Computed values

- AlTaO4 in P2/c, monoclinic: PBEsol computed smallest direct gap 3.844 eV
- W2CrMoO12 in Cm, monoclinic, 2D sheet, 1 layer: rVV10 computed smallest direct gap 1.103 eV